Within r2SCAN, substitutional Sn on the B site (Sn_B) in cubic BP (net charge +1 e) is found to have an off-center displacement of Sn of 0.00 Å.